| compound | system | functional | remark | result |
|---|---|---|---|---|
| gaseous InH3 | name: indium trihydride | B2GP-PLYP-D3(BJ)//ωB97X-D3(BJ) | not checked against measurements | VIE 10.53 eV; adiabatic ionization energy (AIE) with the cation as a loose complex of fragments 9.48 eV; vertical EA 0.29 eV; electron affinity E(optimized neutral) − E(optimized anion) 0.48 eV; VDE (anion) 1.09 eV |
| w-ZnO:Ca with Ca at 41.7% of cation sites | unstressed, disorder represented by a single Zn$_{28}$Ca$_{20}$O$_{48}$ quasirandom cell | r2SCAN+rVV10 | - | average Bader charge of Zn 1.26 e; average Bader charge of Ca 1.53 e; average Bader charge of O -1.37 e |